First-principles data

1. Zn3STe2 (space group C222), -0.75% biaxial strain in the (001) plane: mTASK computed band gap 1.51 eV
2. Ge6SSe4Te (space group P3m1): sX-LDA computed band gap 0.36 eV
3. CaNiO2 (space group P4/mmm): HSE computed band gap 3.85 eV
4. ordered Ga0.8Al0.2P (space group I-4m2), at 4.5 GPa: r²SCAN computed band gap 1.78 eV
5. Tl2SrZn2S4 (space group C2/m): GW (G0W0 from PBE) computed band gap 2.76 eV
6. KNaLiNiO2 (space group I-4m2): r²SCAN (remark: doubtful: the run may have ended in a false, metastable or unconverged electronic or spin state) computed band gap 0.00 eV
7. HF3 (space group P21/m): r²SCAN+D3(BJ) (remark: doubtful: it relaxed to a cell whose proportions differ from the given one's by over 8%) computed band gap 3.61 eV
8. ZrMo2O8 (space group C2/m): HSE06+D3(BJ) computed band gap 4.32 eV
9. CdHg5S5Se (space group P3m1): HSE computed band gap 0.38 eV
10. C14H14N4O4 (space group P-1), at 2 GPa: HSE06+D3(BJ) computed band gap 3.10 eV
11. VNO2Cl6 (space group Cmmm): DD-r²SCANH computed band gap 2.06 eV
12. C6H14N8NiO2 (space group P21/c), at 4 GPa: rVV10 computed band gap 1.14 eV
13. inverse spinel Mg2TiO4 (space group Imma), -1.5% biaxial strain in the (010) plane: GGA-PBEsol computed band gap 2.73 eV
14. CH3BrClF (space group Pnma): TASK computed band gap 3.40 eV
15. C16H10ZnN4O2 (space group P-1): HSE06+D3(BJ) (remark: doubtful: the cell isn't fully relaxed) computed band gap 3.49 eV
16. B4P3As (space group P3m1): evGW0@r²SCAN computed band gap 1.68 eV
17. Sn2Si4C3Ge3 (space group Pmm2), +2% biaxial strain in the (010) plane, other dimensions held: r²SCAN (remark: doubtful: the gap is so narrow that the bands may be crossed or inverted) computed band gap 0.08 eV
18. La2Sc4As2S (space group Cm), -0.8% biaxial strain in the (001) plane: HSE computed band gap 0.00 eV
19. MgIrAgIn (space group F-43m): MS-PBEl computed band gap 0.00 eV
20. HfZr2Ni4Ge4 (space group Immm): HISS computed band gap 0.00 eV
21. Y3ScGa2Se6 (space group Cm), +0.8% biaxial strain in the (100) plane: HSE computed band gap 0.00 eV
22. Sn4SiGe3 (space group R3m), -1.5% uniaxial strain along [0001]: optB88-vdW computed band gap 0.00 eV
23. Ta6CrOsRu4 (space group Immm), at 1.5 GPa: HSE computed band gap 0.00 eV
24. HfCoSi (space group Pnma), -2.4% biaxial strain in the (001) plane: GGA-PBEsol computed band gap 0.00 eV
25. CoPtGeSi (space group Pmc21): PBEsol+DMFT computed band gap 0.00 eV
26. CoAl2 (space group I4/mmm): HSE computed band gap 0.00 eV
27. Li6UO6 (space group R-3m), +2% biaxial strain in the (0001) plane: DSH computed band gap 6.48 eV
28. SrW2S6 (space group C2/m): LDA computed band gap 0.52 eV
29. K4Li2AlGaP4 (space group I222), at 6 GPa: PBE0 computed band gap 3.44 eV
30. tetragonal perovskite KMnF3 (space group I4/mcm), +3% uniaxial strain along [001]: r²SCAN (remark: not the ground state) computed band gap 2.40 eV
31. Hf3TiBi2As2 (space group P3m1): HSEsol computed band gap 0.00 eV
32. Cu4Ge2Se3S3 (space group Pm): HSE computed band gap 0.00 eV